Computed values

Within r2SCAN+rVV10, a Zn atom (bonded to 2 C, and to O of the surface) of intact adsorbed ZnEt2 on (001) facet of monoclinic-phase HfO₂, fluorinated to 7.6 bridging F per nm² (adsorbed at a surface density of 0.95 × 10¹⁴ per cm²) (remark: one of several forms of this termination; the surface is metastable, as it has a lower form) is found to have a smallest bond length d(Zn–C) of 1.94 angstrom, a largest bonded Zn–C distance of 2.02 angstrom, a Zn–O(surf) bond length of 2.06 angstrom and a height z (z = 0 at the top heavy atom of the adsorbate-free surface) of 1.7 angstrom.